Simulation summary

Crystal & Space group & System & Method & Remark & Result \\
\hline
wurtzite GaN & P63mc & interstitial H next to interstitial N, charge +1, spin 1/2, about C1 symmetry, nucleus: H with 1 N at 1.03 Å, part of the defect, 1.92 Å from the atom with the most spin & PBEsol on HSE06 geometries & - & isotropic ¹H hyperfine coupling a -12.2 MHz; axial ¹H hyperfine coupling b (A∥ = a + 2b) 8.31 MHz; net spin on the atom (in its Voronoi cell) 0.014 electrons \\
the reaction 15 CoSi2(s) + Co(EtCp)2(g) → 16 CoSi(s) + 14 SiC(s) + 9 H2(g) & - & - & RPBE//rev-vdW-DF2 & this method missed its lab check, putting depositions too far uphill & electronic reaction energy -2.45 eV; reaction free energy with each gas at 1 bar (200 °C) -7.74 eV; reaction free energy with each gas at 1 bar (300 °C) -8.45 eV; reaction free energy with each gas at 1 bar (400 °C) -9.15 eV \\
amorphous SiO2 with 4.1 OH per nm² & - & reaction O-H* + O-W(NtBu)2(NMe2)* → (O)2W(NtBu)2* + HNMe2 (later ligand exchange; following O-H* + W(NtBu)2(NMe2)2 → O-W(NtBu)2(NMe2)* + HNMe2; the grafted W is bonded to one O of the surface), 1.45 nm² cell & RPBE//r2SCAN+rVV10 & r2SCAN+rVV10 missed its lab check on barriers; may be largely strain; one patch of a glass that a learned potential made & activation barrier 0.67 eV; reverse barrier (from the adsorbed products) 0.20 eV; overall barrier (largest rise from any state to a later one, desorption included) 0.67 eV \\
HfCp(NMe2)3 adsorbed on a free monolayer of MoS2, with one top S in 16 missing & - & coverage 0.72 per nm², intact & r2SCAN+rVV10 & the gap nearly closes, so it's sensitive to the cell and method & net Bader charge on the adsorbate 0.05 e; vacuum level shift on adsorption -0.33 eV \\
alpha-Al$_{2}$O$_{3}$ & R$\bar{3}$c, #167 & vacancy–carbon complex (VO–CAl), charge +3, C1 symmetry, local vibrational mode: the 2nd highest of 3 & PBEsol at r2SCAN's lattice & its lab check passed, but had no case like this & harmonic wavenumber 1438 cm-1 \\
solution-phase reaction H$_{2}$O + SiF(OH)$_{2}$(SiH$_{3}$) → SiF(OH)$_{3}$ + SiH$_{4}$ (solvent: water) & - & undissociated molecules at 1 mol/L in pure water, no explicit solvent & PBE0-D3(BJ)/SMD//B3LYP-D4 & checked against only a few measurements & Gibbs energy of reaction at 25 °C -109.2 kJ/mol \\
clean (0001) surface of ruthenium & - & F atom (bonded to N; one of 3 alike) of intact adsorbed NF3, coverage 0.99 per nm² & RPBE ΔSCF on r2SCAN+rVV10 geometries & not checked against measurements; at best metastable, as a reacted form is lower & core-level F 1s binding-energy shift (relative to F bonded to N in gaseous NF3, after adding the adsorbate-free surface's work function) -4.32 eV \\
amorphous InGaZnO4 (cooled at 3 K/ps) & - & Zn atom (bonded to 4 O; 3.24 Å from the defect) at an O vacancy holding one H (charge -1; as H on metal; the missing O was bonded to 2 In and 1 Ga; nearest metals Ga at 1.5 Å, In at 1.8 Å, In at 2.3 Å, Zn at 3.1 Å and Zn at 3.2 Å) & LAK on r2SCAN geometries & such values missed their lab check; a learned potential made the glass; it may ionize in a larger cell; metals trap two of the electrons, and in HSE06 such forms are almost never as stable as charge +1 & quadrupole coupling C_Q of ⁶⁷Zn -19.5 MHz \\
single adatom of Mo on the Cu(111) substrate capped with one pseudomorphic Pd layer & - & - & RPBE & not checked against measurements; the adatom is metastable, as it's lower once it enters or rearranges the surface; it may sink or react before it hops; the adatom is partly embedded, or the surface buckles under it; functionals disagree on its spin; the added element's arrangement is assumed & hopping diffusion barrier in the easiest direction 0.218 eV; barrier for exchange with a surface atom 0.422 eV \\
bixbyite In$_{2}$O$_{3}$ & Ia$\bar{3}$, #206 & oxygen self-interstitial (O$_{i}$), charge +1, C1 symmetry & RPBE at r2SCAN's lattice & - & bond length O-O (at the defect) 1.389 Å \\
8-formula-unit SrTiO$_{3}$ perovskite supercell with 1 Zn substituted for Ti and 2 La for Sr & - & lowest arrangement found, stress-free, space group P1, pseudocubic axes a ≤ b ≤ c & r2SCAN+rVV10 & not checked against measurements; the cell is polar, so this may be a frozen ferroelectric's response; omits the quantum motion that keeps real SrTiO3 non-polar; includes local shifts around the defects & ionic polarization from formal charges 10.6 μC/cm² \\
one Li atom incorporated in the a-SiC:H network with 42% H & - & Fermi level at mid-gap & HSE06 on r2SCAN geometries & not checked against measurements; the glass is a bond-switching model & most stable charge state 1 e \\